Computed values

compound  symmetry  system  functional  remark  workfunction [eV]
hexagonal TaReSi  P-62m  (10-10) facet, 17.8 Å slab  r2SCAN+SOC  -  4.60
cubic ScHfZn2  Fm-3m  (110) facet, 4.6 Å slab  r2SCAN+SOC  -  3.46
hexagonal Pd3Ni3Ge2Si  P-62m  (10-10) facet, 5.4 Å slab  r²SCAN  -  4.64
tetragonal BaAl2Si2  I4/mmm  (101) facet, 12.0 Å slab  r²SCAN  -  4.22
rhombohedral BaPdAg2  R-3m  (11-20) facet, 4.6 Å slab  r²SCAN  -  2.62
Sc3Pt2Ga3  P-62m  (10-10) surface, 6.1 Å film  r²SCAN  -  3.50
SrAuP  -  (100) film, about 8 Å thick (on the ordered crystal's own axes), with Cu for the outermost Au  PBEsol  -  3.01
Ta2AlC MAX phase  P63/mmc  (11-20) surface, 4.6 Å film  PBEsol  -  3.89
MnRhSb  F-43m  (110) surface, 8.5 Å film  PBEsol  -  4.55
monoclinic Hf3ZrS4Te4  Pm  isolated sheet, 1L  mBEEF  -  5.21
tetragonal Sc4HfRu  P4/mmm  (110) facet, 4.5 Å slab  HSE06  -  3.31
Ag3Cu7  P4mm  (110) surface, 7.7 Å film  r²SCAN  -  4.43
tetragonal Zr8Si  I4/mmm  (001) facet, 4.2 Å slab  PBEsol  -  3.82
tetragonal MgSc2Sn2  P4/mbm  (100) facet, 3.7 Å slab  r2SCAN+rVV10  -  3.88
Ti2Pd2In  P4/mbm  (100) surface, 3.7 Å film  HSE06  -  3.92
RhNiAl2  -  thin film exposing the (110) face, ~12 Å thick, outermost Al replaced by Ti  PBEsol  -  4.49
tetragonal Ir4Co  I4/m  (110) facet, 8.4 Å slab  PBEsol  -  5.25
orthorhombic TaWMo2  Immm  (010) facet, 4.5 Å slab  LDA  -  4.77
Au5Ag6Ga  -  thin film exposing the (001) face, t_film ≈ 12 Å, surface ∥ parent {110}_tet, Cd replacing the outermost Ag  PBEsol  doubtful  4.41
Y3Pt  Pnma  (100) surface, 10.5 Å film  r²SCAN  -  2.66
monoclinic W5Mo  C2/m  (110) facet, 6.0 Å slab  PBEsol  -  4.27
tetragonal LaNiSiN  P4/nmm  (100) facet, 3.8 Å slab  r2SCAN+rVV10  -  2.99
CaLa2Te3  -  (10-10) film, about 12 Å thick ({211} on the underlying cubic axes)  r²SCAN  -  3.17
tetragonal SrMgHfPt2  I-4m2  (100) facet, 4.3 Å slab  HSE06  -  3.01